Task: estimate the N12-SX result for C5FeO5 (C2/c).
Answer: computed band gap 4.85 eV

Q: What does rVV10 give for C18H14O2Se2 (P-1) (+1.5% biaxial strain in the (010) plane, other dimensions held)?
A: The computed band gap is 0.68 eV.

Task: estimate the HSE06 result for Ti6Bi2O (C2/m).
Answer: computed band gap 0.00 eV

Q: What does HISS give for rhombohedral BiFeO3 (+2% (11-20) biaxial strain) (remark: doubtful: the k-points may have missed a band edge, or a crossing of bands)?
A: The computed band gap is 4.36 eV.

Q: What does HSE06 give for HfPt4Se7Te3 (P3m1) (on the lattice of HfSn4Se7Te3)?
A: The computed band gap is 0.00 eV.

Task: estimate the LDA result for Hf5NbAl2C4 (No. 156) (lattice parameters set to Ti5NbAl2C4 values).
Answer: computed band gap 0.00 eV

Q: What does HSE06+D3(BJ) give for AuInF5 (P4/n) (remark: doubtful: a missing or small moment may come from starting with too little spin, or none)?
A: The computed band gap is 0.00 eV.

In the lab, CdS (wurtzite, zincblende) shows a band gap of 2.42 eV (300 K, direct).
Task: estimate the PBEsol+D3(BJ) result for CdS (No. 166).
Answer: computed band gap 0.88 eV